[rev-vdW-DF2//r2SCAN+rVV10] initially bare Rh(100), after adsorbing 3.5 S per nm², removal of one surface atom as Rh(g), 1.15 nm² cell (remark: not checked against measurements; an upper bound): E_rem, lowest value among the sites found, any ligands sourced from the surface = 7.07 eV
[HSE06 on r2SCAN geometries] amorphous In-Ga-Zn-O (In:Ga:Zn = 3:2:1), O atom (bonded to 2 In and 1 Ga; 3.06 Å from the defect) at an O vacancy holding one H (charge -1; as H on metal; the missing O was bonded to 2 In, 1 Ga and 1 Zn; nearest metals Ga at 2.1 Å, In at 2.1 Å, Zn at 2.5 Å, In at 2.5 Å and In at 3.6 Å) (remark: such values missed their lab check; a learned potential made the glass; metals trap two of the electrons, and in HSE06 such forms are almost never as stable as charge +1; includes a lasting rearrangement of the glass): nuclear quadrupole coupling constant C_Q of ¹⁷O = 5.50 MHz
[r2SCAN] Al1 Mo3 [Pm-3n, cubic], Cr3Si-type structure, in shear on (001) along [110], other stresses relaxed: d_min(Mo–Al) at peak stress (neighbor pairs of the unstrained lattice) = 2.6 Å, largest separation of initially neighbouring molybdenum and aluminum atoms at the highest stress reached = 3.13 Å, smallest molybdenum–molybdenum separation at maximum stress between atoms that were neighbours at zero strain = 2.46 Å, longest Mo–Mo bond length at peak stress (bonds as defined in the unstrained crystal) = 2.66 Å
[r2SCAN on r2SCAN+rVV10 geometries] clean (10-10) surface of β-Si3N4, N atom (bonded to 2 C and Hf; one of 2 alike) of intact adsorbed Hf(NMe2)4, coverage 0.76 per nm² (remark: at best metastable, as a reacted form is lower; a bond of the surface opens): atoms-in-molecules (AIM) charge on N in the ground state = -1.28 e, QTAIM charge of N in the presence of the core hole, including the hole's charge = -1.18 e, number of electrons gained by the adsorbate on core-hole formation from Bader analysis, which overestimates the charge transfer = 0.14, spread of initial-state N 1s binding-energy shifts over like sites (maximum minus minimum) = 0.29 eV